Computed values

| crystal | functional | remark | shortest distance to an Ti atom at the transition state of the lowest-barrier hop [angstrom] | height h at the TS of the most favorable hop, above the top atom of the clean surface [angstrom] | magnitude of the adatom's Hirshfeld spin moment at the transition state of the lowest-barrier hop [μ_B] |
|---|---|---|---|---|---|
| phosphorus adatom on titanium (0001) | GGA-PBEsol | the program warned about an electronic state | 2.37 | 1.74 | 0.00 |